clean Ge(001)-(2×1), reaction H2S(g) → SH* + H* (dissociative adsorption) at the two atoms of one dimer (bare Ge and bare Ge), in-plane supercell area 2.56 nm²
functional: r2SCAN+rVV10
d_S-Ge (new bond, final state): 2.25 Å
d_H-Ge (new bond, final state): 1.54 Å